Simulation summary

Within rev-vdW-DF2, *CH2NH → *CH2N + *H on the Co/Si-terminated CoSi2(110) facet is found to have a N-H distance in the transition state (breaking bond) of 1.54 Å, a magnitude of the transition state's imaginary frequency (rigid slab) of 834 cm-1, a net Bader charge on the adsorbate in the transition state of -1.17 e and a zero-point correction to the forward barrier of -0.19 eV. Within r2SCAN on r2SCAN+rVV10 geometries, an S atom (bonded to H and C, and to 2 W of the surface) of intact adsorbed BuSH on clean W(110) (adsorbed at a surface density of 0.88 × 10¹⁴ per cm²) (remark: at best metastable, as a reacted form is lower) is found to have a Bader charge of S (ground state) of -0.26 e, a Bader charge of S (with the core hole, counting its charge) of -0.40 e and an adsorbate's gain of Bader electrons with the core hole (which overstates the charge transfer) of 0.76. Ni diffusion along the coincidence interface of Rh(111) with Al-terminated α-Al2O3(0001) (lattices matched 3:1 by surface cells, in-plane rotation 30°, Al2O3 lattice strained to fit by -2.2% and -2.2%) was studied in RPBE (remark: the same calculation in r2SCAN missed its lab check; an idealized interface; the cell's two interfaces act on each other across the thin layer), where its energy of the substitutional Ni above the most stable state of Ni there equals 0.00 eV, its energy of the pair of substitutional Ni and a vacancy on Rh sites above the most stable state of Ni there equals 0.84 eV and its energy of the Ni interstitial or interstitialcy above the most stable state of Ni there equals 1.29 eV. In-O bond breaking by F⁻(aq) in In2O3 modeled as an InCl2(H2O)-OIn(OH)2(H2O) cluster (with 3 extra explicit water molecules and 1 M etchant, route where the new group first attaches to the metal) was studied in r2SCAN-D4/SMD//B3LYP-D4 (remark: this method missed its lab check; the change with temperature is unreliable; the metal has fewer neighbors than in many solids, so may react far more easily than its film; the metal may hold too few waters; ωB97M-V's barriers on metals are below measured ones; forms with a further bridge, which can be much lower, were left out), where its log10 of the Eyring rate per bond in s⁻¹ (80 °C, 1 mol/L of etchant) equals 6.8. the gas-phase abstraction Rh(EtCp)(CO)2 + OH → Rh(cyclo[C(CHCH3)CHCHCHCH])(CO)2 + H2O was studied in ωB97X-D3(BJ), where its C-H distance (reacting bond in the first reactant) equals 1.10 Å, its C-H Mayer bond order (reacting bond in the first reactant) equals 0.94, its Hirshfeld charge on the Rh in the first reactant equals 0.21 e and its Hirshfeld charge on the C at the reaction site in the first reactant equals -0.07 e. Within DD-PBE0 on r2SCAN geometries, interstitial In in amorphous HfO2 (+3 charge state, Fermi level at the middle of the gap, averaged over supercells using the most stable site in each) (remark: not checked against measurements; a learned potential made the glass; the glass settled further in some cells) is found to have a solution energy (against a free In atom) of -1.97 eV. Within r2SCAN-D4/SMD//B3LYP-D4, the aqueous cleavage of the Si-Si bond of Si(SiH3)(OH)2-SiH3 (a cluster model of silicon) by HF (2 further explicit waters, etchant at 1 mol/L, associative path) (remark: this method missed its lab check) is found to have a Gibbs energy of the reactant complex relative to the separated reactants (25 °C) of 12.5 kJ/mol, a Gibbs energy of the first transition state relative to the separated reactants (Si-F forms and 2 H transfers, 25 °C) of 48.4 kJ/mol, a Gibbs energy of the intermediate relative to the separated reactants (adduct, 25 °C) of 45.1 kJ/mol, a Gibbs energy of the second transition state relative to the separated reactants (Si-Si breaks and 2 H transfers, 25 °C) of 73.2 kJ/mol and a Gibbs energy of the product complex relative to the separated reactants (25 °C) of -112.1 kJ/mol. Within HSE06 hybrid DFT, the complex formed by a Mg atom occupying an In lattice site and a Ti atom occupying an In lattice site (Mg_In–Ti_In) in bixbyite In2O3 (charge +1, spin 1/2, on the In site with 6 O at a mean 2.18 Å and the In site with 6 O at a mean 2.19 Å, about C1 symmetry, nucleus: O with 1 Ti at 1.93 Å, 1 In at 2.36 Å and 1 Mg at 2.48 Å, with the most spin) (remark: a lower, rearranged state exists) is found to have a principal ¹⁷O hyperfine value (smallest in size) of 42.3 MHz, a principal ¹⁷O hyperfine value (middle in size) of 44.3 MHz, a principal ¹⁷O hyperfine value (largest in size) of -258 MHz and a core-polarization part of the isotropic ¹⁷O hyperfine coupling of 88.9 MHz. Within optB86b-vdW on r2SCAN geometries, vacancy-assisted Y migration in Ni2Al3 in P-3m1, trigonal (occupying the Al lattice site, associated with a missing Al atom) (remark: not checked against measurements; the host rearranges differently round the pair and the lone vacancy) is found to have a solute-vacancy binding energy (positive if they attract) of 1.98 eV. Within HSE06 ΔSCF on r2SCAN geometries, C on B's site next to O on N's site in h-BN in P63/mmc (at the measured lattice, charge 0, atom: O with 2 B at 1.39 Å, part of the defect) (remark: such values missed their lab check) is found to have a core-level O 1s binding-energy shift (relative to O on N's site at charge +1) of -4.28 eV. Within LAK on r2SCAN geometries, a Zn atom (bonded to 4 O; to 5 O without the defect; 3.57 Å from the defect) at interstitial H (charge -1; as H on metal; nearest metals Zn at 1.7 Å, Zn at 1.8 Å, Zn at 2.2 Å, Zn at 2.7 Å and Zn at 2.7 Å) in amorphous InZnO_x (In/Zn = 1/5) (remark: such values missed their lab check; a learned potential made the glass; usually not the lowest form at this charge) is found to have a quadrupole coupling C_Q of ⁶⁷Zn of -15.4 MHz. Within ωB97M-V/SMD//B3LYP-D4, the intermediate in the aqueous cleavage of the Si-C bond of Si(OH)F2-CH2SiH3 (a cluster model of SiC or SiCO) by NH2O⁻ (3 further explicit waters, etchant at 1 mol/L, associative path; at this point: adduct) is found to have a Si-C Wiberg bond order (bond to the leaving group) of 0.67, an intrinsic atomic orbital charge on the central Si of 1.79 e and an intrinsic atomic orbital charge on the leaving C of -1.10 e. The reaction GaCl3* + CH3CN(g) → GaCl3(CH3CN)* at a top Ga atom (originally bonded to 3 O) on bare (010) face of beta-phase Ga2O3 (1.37 nm² supercell) was studied in RPBE//r2SCAN+rVV10 (remark: not checked against measurements; a state may be metastable; the surface is metastable, as it has a lower form), where its reaction energy of the ligand's uptake equals 0.06 eV. Within r2SCAN on HSE06 geometries, the complex formed by a Mn atom occupying a Ga lattice site and a missing Ga atom (Mn_Ga–v_Ga) in wurtzite GaN in P6_3mc, hexagonal (charge 0, spin 5/2, about Cs symmetry, nucleus: N with 3 Ga at 1.92 to 1.93 Å, 3.86 Å from the atom with the most spin, mean of 2 alike) (remark: may be spin-contaminated; in a test radical the isotropic part was over 25% off the all-electron value) is found to have an isotropic ¹⁴N hyperfine coupling a of 11.7 MHz and an axial ¹⁴N hyperfine coupling b (A∥ = a + 2b) of 7.19 MHz. An ordered monolayer of the sulfonic acid C12H26O3S (R-SO3H → RSO3* + H*, R = dodecyl, H* on a surface anion) on bare MgO(100) surface (areal density 3.79 nm⁻², 1-molecule supercell) was studied in rev-vdW-DF2 (remark: this kind of calculation missed its lab check), where its monolayer thickness (from the uncoated surface's top atom to the molecules', not counting H) equals 13.0 Å. A Li atom occupying a Ge lattice site (Li_Ge) in α-quartz GeO2 in P3_121, trigonal (under the most favourable growth conditions for the dopant, Δμ_Li = -3.34 eV and Δμ_Ge = -3.08 eV relative to the elemental phases) was studied in r2SCAN with HSE06 band edges (remark: an unsure finite-size correction; not checked against measurements), where its formation energy with Fermi level at valence band top (charge -3) equals 17.34 eV. Within PBEsol on HSE06 geometries, an Ir atom occupying a Ga lattice site (Ir_Ga) in cubic GaAs (charge +1, spin 1/2, about C3v symmetry, nucleus: As with 1 Ir at 2.40 Å and 3 Ga at 2.48 Å, 2.4 Å from the atom with the most spin) (remark: sensitive to the k-mesh) is found to have a net spin on the atom (in its Voronoi cell) of 0.135 electrons. Within rev-vdW-DF2, Al(C2H5)2Cp adsorbed on Al-terminated NiAl(100) (remark: this method missed its lab check on binding energies; an adsorbate's ring lies on the surface, and has nearly left its metal) is found to have a harmonic free energy of adsorption at 10 Pa (200 °C) of -1.39 eV, a harmonic free energy of adsorption at 10 Pa (300 °C) of -1.06 eV and a harmonic free energy of adsorption at 10 Pa (400 °C) of -0.73 eV. Within transition-state theory on r2SCAN+rVV10, the reaction Ge-Ge + H2S → Ge-SH + H-Ge of one molecule with one Ge-Ge bond in glassy GeSe (one 2.6 Å bond taken as representative, with the attacked Ge bonded to 3 Se and 1 Ge and the leaving Ge bonded to 2 Se and 1 Ge at angles of 94° and 103° to the bond) (remark: not checked against measurements; a learned potential made the glass; other bonds change too; the attacked bond doesn't fully break; no tunnelling or back reaction) is found to have a log10 of the rate per bond in s⁻¹ (in equilibrium with the gas at 1 bar, 400 °C) of -9.3 and a log10 of the rate per bond in s⁻¹ (in equilibrium with the gas at 1 bar, 900 °C) of -3.0. The band of the O-H stretch of OH bonded to two Hf (2 modes per cell) at the reacting site before the step O-H* + RuCp2 → O-Ru(C5H5)* + CpH on hydroxylated monoclinic HfO2(-111) slab carrying 2.3 bridging and 2.3 terminal OH groups per square nanometer (1.3 nm² surface cell) was studied in DFT (PBEsol), where its mean length of the stretching bonds equals 0.976 Å. the reactant complex of the gas-phase ligand exchange ReCl5 + SiH2I2 → ReCl4I + SiH2ClI (triplet) was studied in ωB97X-V, where its Si-Cl distance (bond that the reaction forms) equals 3.39 Å and its Si-Cl Mayer bond order (bond that the reaction forms) equals 0.05. a Pca2_1 Hf0.5Zr0.5O2 (011) slab in vacuum (8 cation layers) (adsorbate-free, polar along c, Hf and Zr ordered in alternate layers) was studied in r2SCAN+rVV10 (remark: not checked against measurements; it may have no barrier to the lower form; only metastable), where its spacing between cation layers 1 and 2 (counted from the polarization's positive face) equals 1.336 Å, its spacing between cation layers 2 and 3 (counted from the polarization's positive face) equals 2.050 Å, its spacing between cation layers 3 and 4 (counted from the polarization's positive face) equals 1.688 Å, its spacing between cation layers 4 and 5 (counted from the polarization's positive face) equals 2.061 Å, its spacing between cation layers 5 and 6 (counted from the polarization's positive face) equals 1.480 Å and its spacing between cation layers 6 and 7 (counted from the polarization's positive face) equals 2.073 Å. the dissociative attachment process e + ReBr5 → Br⁻ + ReBr4 in the gas phase was studied in CCSD(T)//ωB97X-D3(BJ) (remark: not checked against measurements), where its thermochemical threshold energy at 0 K equals -1.26 eV. the gas-phase protolysis Ti(CH3)Cl3 + HN(CH3)2 → Ti(N(CH3)2)Cl3 + CH4 was studied in ωB97X-D3(BJ), where its activation entropy at 298 K and 1 bar (from separated reactants, singlet path) equals -171.4 J/(mol K) and its zero-point contribution to the activation enthalpy (from separated reactants, singlet path) equals -4.4 kJ/mol. Within optB86b-vdW on r2SCAN geometries, vacancy-assisted Ir migration in ZrN in Fm-3m, cubic (occupying the N lattice site, associated with a missing N atom) (remark: the same calculation in r2SCAN missed its lab check) is found to have an activation energy of diffusion at a fixed vacancy concentration of 3.41 eV. Within DD-r2SCAN, the complex formed by a substitutional Sb atom and a substitutional Zn atom (Sb_Si–Zn_Si) in Si-I (total magnetic moment 1 μB for q = 0 and 0 μB for q = -1) is found to have a transition level above valence band (0/-1) of 0.30 eV and a transition level below conduction band (0/-1) of 0.85 eV. the reaction Co(CO)3(NO)* → Co(CO)2(NO)* + CO* on Co/Si-terminated CoSi(100) precovered with 20.5 Co per nm² (1.17 nm² cell) was studied in r2SCAN+rVV10//rev-vdW-DF2 (remark: the same calculation in rev-vdW-DF2 missed its lab check on clean surfaces' barriers; the energy of spin polarization is rev-vdW-DF2's; an adsorbed state may be short-lived; it may split as it lands; the slab's lower magnetic state isn't used; the top lies below the separated reactants or products), where its activation barrier from the adsorbed reactant equals -0.03 eV. Within ωB97M-V/SMD//B3LYP-D4, the cleavage of the Ge–Si bond by aqueous OH⁻ in the GeH2(SiH3)-SiH3 cluster model of SiGe (no extra explicit waters, [etchant] = 1 mol/L, direct path with no adduct formed) (remark: this method missed its lab check; the change with temperature is unreliable; with so few waters the barrier may be far off; ωB97M-V's barriers for Ge and SiGe are far above those from measured etch rates) is found to have a Gibbs energy barrier at 80 °C (largest rise from the reactants or any minimum reached first) of 83.3 kJ/mol and a log10 of the Eyring rate per bond in s⁻¹ (80 °C, 1 mol/L of etchant) of 0.5. Within HISS, an Ge atom on the Ga site of a Ga dangling bond backed by three N, near the interface of Si3N4 on the polar faces of GaN (0.6 Å deep in GaN, interface 1, Ga-face (0001) GaN/Si3N4) (remark: one site in one model; the same calculation in HSE06 missed its lab check) is found to have a transition level above valence band of GaN (+2/+1) of 1.49 eV and a transition level above valence band of GaN (+1/0) of 1.97 eV. Within r2SCAN meta-GGA, the rearranged defect that replaces one Al with N in Al3Ni in Pnma (remark: not checked against measurements) is found to have a formation energy relative to that of interstitial N next to a vacancy of Al, vacancy on the 8d Al site of -0.67 eV. Within r2SCAN meta-GGA, an O atom (bonded to 3 Ga; 3.48 Å from the defect) (the higher in coupling of 2 such) at an O vacancy (charge +2; the missing O was bonded to 3 Ga; nearest metals Ga at 2.2 Å, Ga at 2.6 Å, Ga at 2.9 Å, Ga at 3.1 Å and Ga at 3.1 Å) in amorphous In-Ga oxide (In:Ga = 1:5) (remark: such values missed their lab check; a learned potential made the glass) is found to have a quadrupole coupling C_Q of ¹⁷O of 6.44 MHz and a field-gradient asymmetry η of 0.53. Within RPBE at r2SCAN's lattice, the complex formed by an O atom occupying a N lattice site and a Ti atom occupying an Al lattice site (O_N–Ti_Al) in 2H-AlN (defect charge -1, C1 point symmetry) is found to have a mean distance from O to 2 Al neighbours (for the defect's O) of 1.837 Å.